PBEsol gives the (11-20) surface of CoAg (P-6m2) (8.0 Å film) a WF of 4.3 eV.
LDA predicts that a (10-10)-oriented surface of RbC8 (rubidium graphite) (P6/mmm, hexagonal) (12.9-Å-thick slab) has a WF of 2.6 eV.
PBEsol predicts that a (0001)-oriented Zr3CN surface (R-3, rhombohedral) (5.3-Å-thick slab) has a WF of 4.5 eV.
PBE predicts that the (110) surface of rock-salt MnO (Fm-3m) (6.3 Å film) (remark: not the ground state) has a WF of 3.4 eV.
r2SCAN predicts that the (010) surface of Fe2Co2PtNi (Amm2) (5.5 Å film) has a WF of 4.6 eV.
PBE+D3(BJ) predicts that a two-dimensional crystal of NbWSe4 (Cm, monoclinic) (1 ML) has a WF of 5.3 eV.
LDA gives a (100)-oriented D023 zirconium trialuminide surface (8.0-Å-thick slab) a WF of 4.4 eV. In the lab, ZrAl3 (phase not stated) shows a work function of 3.31 eV (1400 K, approximate).
PBE predicts that a (11-20)-oriented delta′-niobium nitride surface (P6_3/mmc, hexagonal) (4.4-Å-thick slab) has a WF of 3.6 eV. When NbN (phase not stated) is measured, the work function is 3.92 eV.
r2SCAN gives a (11-20)-oriented TiNbC2 surface (R-3m, rhombohedral) (7.7-Å-thick slab) a WF of 3.8 eV.
rev-vdW-DF2 gives a (100)-oriented SnPb2CGe2 surface (I-4m2, tetragonal) (6.2-Å-thick slab) a WF of 4.0 eV.
PBEsol gives a (010)-oriented Ta3CN2 surface (Ama2, orthorhombic) (13.6-Å-thick slab) a WF of 4.5 eV.
r2SCAN gives a (0001)-oriented t-tellurium surface (17.9-Å-thick slab) a WF of 4.8 eV. Measurements on Te (P3121) find a work function of 4.7 eV (polycrystal, preferred literature value).